DFT results

vdW-DF-C09 run on Na₆Al₂AsP₃ [No. 8] finished: energy of formation = -0.53 eV/atom
OFR2 run on AgSnSb [No. 216] finished: energy of formation = 0.09 eV/atom